| compound | space group | case | method | result | experiment |
|---|---|---|---|---|---|
| Cd5S2Se2Te | I-4m2 | Ga atom occupying a Cd lattice site (next to 2 Se and 2 Te), 10% Ga | DFT-PBE | calculated widest gap near the Fermi level 0.331 eV; calculated gap between filled and empty levels 0.000 eV | - |
| GaAl2Sb3 | P3m1 | (11-20) surface, 4.4 Å film | DFT-PBE | ionization potential 5.02 eV | - |
| ZrSiO4 | I41/amd | - | GLLB-SC | calculated band gap 8.01 eV | band gap 6.5 eV (body-centred tetragonal, approximate) |
| aluminium antimonide (AlSb) | I-4m2 | (1 0 0) surface plane, 5.5 Å film | DFT-r2SCAN | density of states within about 0.2 eV of the Fermi level 0.292 states/eV per atom | - |
| TaP | P-6m2 | Pb substituting for Ta, 1 in 18 | DFT-PBE | substitution energy 5.75 eV | - |
| B1 aluminium nitride(1 1 0) surface | - | 15.7 Å film | DFT-HSE06 | electron affinity 2.96 eV | AlN (wurtzite, P63mc): electron affinity 1.9 eV (298 K) |
| Mg2SSe | P4/mmm | - | DFT-PBEsol | volume 18.8 Å³/atom | - |
| Au2Sc(0 0 1) surface | I4/mmm | 8.8 Å film | DFT-PBE | mean distance to the nearest neighbour 2.906 Å; distance between the film's outermost nuclei 7.356 Å; shortest distance between two atoms 2.893 Å | - |